Calculated properties

formula	symmetry	system	method	remark	result
hexagonal BaVSe3	P6_3/mmc	(0001) biaxial strain, ε = +1%	DFT-PBEsol	doubtful: the k-mesh, or the interpolation on it, may be too coarse	largest on-site spin moment 1.024 μB
Ga3NAs2	I-4m2	on the lattice of Al3NAs2	DFT-r2SCAN	-	G_H 49.03 GPa; E_VRH 128.7 GPa; elastic stiffness constant C11 206.1 GPa; elastic stiffness constant C12 55.62 GPa; elastic stiffness constant C13 86.66 GPa; elastic stiffness constant C33 159.5 GPa